Simulation summary

According to MS2, a (1 1 0)-oriented surface of B3 magnesium oxide (6.5 Å thick film) has a calculated smallest direct gap of 3.362 eV. Experimentally, bulk MgO (rock-salt, Fm-3m) has a band gap of 7.8 eV (approximate). According to PBE+D3(BJ), the Nb<sub>Mo</sub> defect in MoTaS<sub>4</sub> (P-6m2, No. 187) (1 in every 4 substituted) has a substitution energy of -0.6 eV. At the DFT (PBEsol) level, the Ti<sub>Ca</sub> defect in calcium digermanide (CaGe<sub>2</sub>) (P-3m1, No. 164) (1 in every 9 substituted) (remark: doubtful: it includes the strain energy of another functional's geometry) shows a substitution energy of 1.6 eV. According to rev-vdW-DF2, a 2D sheet of SnGeSe<sub>2</sub> (Pmc2<sub>1</sub>, No. 26) (2-layer-thick film) has a calculated smallest direct gap of 0.906 eV. According to DFT (PBE), Zn<sub>4</sub>TeS<sub>3</sub> (P-43m, No. 215) (remark: doubtful) has a mean electronic relative permittivity of 6.818. At the DFT (LDA) level, a 2D sheet of gallium(II) sulfide (GaS) (R-3m, No. 166) (1 ML) shows an electron affinity of 4.1 eV. According to DFT (PBE), ZrHf (C2/m, No. 12) has a formation energy of 0.0 eV per atom. According to DFT (PBE), Ti<sub>5</sub>HfN<sub>6</sub> (C2/m, No. 12) has a calculated band gap of 0.0 eV. At the DFT (PBE) level, the Si<sub>Ge</sub><sup>×</sup> defect in zinc-blende SiGe (simulation box of 54 atoms) shows a mean outward shift of the defect site's first shell of neighbours of -0.038 Å and a largest shift of a host atom of 0.038 Å. At the hybrid DFT (HSE06) level, SnSi<sub>2</sub> (P-3m1, No. 164) shows a calculated band gap of 0.6 eV. At the DFT (PBEsol) level, Al<sub>2</sub>Nb<sub>3</sub>Ti<sub>3</sub>C<sub>4</sub> (P-3m1, No. 164) shows a lattice constant a of 3.078 Å and a lattice constant c of 18.78 Å. At the DFT (PBE) level, a 2D sheet of WTaS<sub>2</sub>Se<sub>2</sub> (Pm, No. 6) (2-layer-thick film) shows a density of states within about 0.2 eV of the Fermi level of 0.496 states/eV per atom. At the r2SCAN+rVV10 level, a 2D sheet of 3R-molybdenum disulfide (5-layer-thick film) shows a cleavage energy of 0.4 J/m². At the DFT (PBE) level, a (0 1 0)-oriented surface of orthorhombic dimolybdenum carbide (12.1 Å thick film) shows a work function of 4.1 eV. Experiment gives Mo2C (phase not stated) a work function of 4.74 eV. At the DFT (PBEsol) level, GeC<sub>3</sub>Si<sub>12</sub> (Pm, No. 6) shows a density of states within about 0.4 eV of the Fermi level of 0.133 states/eV per atom and an energy of mixing from GeSi3 and CSi3 in the R3m structure of 69.82 meV/atom. According to DFT (LDA), TiAlO₃ (R3c) has a volume of 9 Å³ per atom.